crystal & symmetry & case & functional & HSE06+SOC band gap of the bands used [eV] \\
\hline
Ga2Te5 & Cmc21 & temperature: 600, bands: hse06, carriers: holes, doping: 19 & r2SCAN's bands fitted to HSE06's (with spin-orbit coupling) & 1.12 \\
Ag2SiTe3 & Cc & temperature: 600, bands: hse06, carriers: holes, doping: 19 & r2SCAN's bands fitted to HSE06's (with spin-orbit coupling) & 0.83 \\
ordered NaSr0.5Ca0.5HgBi & I-42d & temperature: 300, bands: hse06, carriers: holes, doping: 19 & r2SCAN's bands fitted to HSE06's (with spin-orbit coupling) & 0.13 \\
Ag2GeMgTe4 & Pc & - & r2SCAN's bands fitted to HSE06's (with spin-orbit coupling) & 1.06 \\
Ge2InNaSn3 & P21212 & temperature: 300, bands: hse06, carriers: electrons, doping: 19 & r2SCAN's bands fitted to HSE06's (with spin-orbit coupling) & 0.39 \\
As3Ge3Rb & Pnma & temperature: 300, bands: hse06, carriers: holes, doping: 19 & r2SCAN's bands fitted to HSE06's (with spin-orbit coupling) & 1.76 \\
Ba3MgS3Te2 & P21 & - & r2SCAN's bands fitted to HSE06's (with spin-orbit coupling) & 1.31 \\
O6RaRbWY & F-43m & temperature: 900, bands: hse06, carriers: electrons, doping: 19 & r2SCAN's bands fitted to HSE06's (with spin-orbit coupling) & 3.89 \\
ordered Ag2Mg0.5Cd0.5GeTe4 & P-4 & temperature: 900, bands: hse06, carriers: holes, doping: 19 & r2SCAN's bands fitted to HSE06's (with spin-orbit coupling) & 0.74 \\
Cu4TiTeSe3 & R3m & temperature: 300, bands: hse06, carriers: electrons, doping: 19 & r2SCAN's bands fitted to HSE06's (with spin-orbit coupling) & 1.80 \\
CuLi2Sb & F-43m & temperature: 600, bands: hse06, carriers: holes, doping: 19 & r2SCAN's bands fitted to HSE06's (with spin-orbit coupling) & 0.75 \\
HfRu2Si & Fm-3m & temperature: 900, bands: hse06, carriers: electrons, doping: 19 & r2SCAN's bands fitted to HSE06's (with spin-orbit coupling) & 0.80 \\